DFT results

Calculations on neutral H in an interstitial position in orthorhombic LuSBr in Pmmn, #59 (relative to the pure elements, supercell of 24 atoms) with PBEsol (remark: doubtful: it includes the strain energy of another functional's geometry) yield a defect formation enthalpy ΔHf of 1.89 eV. Calculations on a neutral Ti monovacancy in orthorhombic TiRhPdCu in Pmmm, #47 (relative to the pure elements, supercell of 32 atoms) with r2SCAN yield a defect formation enthalpy ΔHf of 3.04 eV. With r2SCAN, we obtain for a neutral W monovacancy in tetragonal WPt₆Ag in P4/mmm, #123 (relative to the pure elements, supercell of 32 atoms) a defect formation enthalpy ΔHf of 1.74 eV. With PBEsol, we obtain for a neutral Ti antisite on the vanadium site in tetragonal Ti₂VB₂ in P4/mbm, #127 (relative to the pure elements, supercell of 30 atoms) a defect formation enthalpy ΔHf of 0.30 eV. With AM05, we obtain for a neutral Cd antisite on the Ba site in tetragonal Ba₂CdH₆ in I4/mmm, #139 (relative to the pure elements, supercell of 36 atoms) (remark: doubtful: it includes the strain energy of another functional's geometry) a defect formation enthalpy ΔHf of 2.60 eV. With MACE-MPA-0 (machine-learned potential), we obtain for a neutral Rh monovacancy (8-fold site) in tetragonal MnRh₃Zn₄ in P4/mmm, #123 (relative to the pure elements, supercell of 32 atoms) a defect formation enthalpy ΔHf of 0.82 eV. With OFR2, we obtain for a neutral Zn-on-Sb antisite in Rh4Zn3Sb in I4/mmm (32-atom cell, from the pure elements) (remark: doubtful: it includes the strain energy of another functional's geometry) a defect formation enthalpy ΔHf of 0.21 eV. With PBEsol, we obtain for neutral N in an interstitial position in orthorhombic NbTi₅Si₆ in Immm, #71 (relative to the pure elements, supercell of 24 atoms) a defect formation enthalpy ΔHf of -0.26 eV.